- Al2Ca3P4 [C2/c, #15]: derived from AMSET without the carriers' screening of phonons (r²SCAN's bands fitted to HSE06's, with spin-orbit coupling), and from the phonons' Boltzmann equation (r²SCAN+rVV10) figure of merit zT at 600 K and optimal electron doping, with κl scaled from its 300 K value 0.177
- ZnHgSeS [R3m, #160]: derived from AMSET without the carriers' screening of phonons (r²SCAN's bands fitted to HSE06's, with spin-orbit coupling), and from the phonons' Boltzmann equation (r²SCAN+rVV10) figure of merit zT at 600 K and optimal electron doping, with κl scaled from its 300 K value 0.26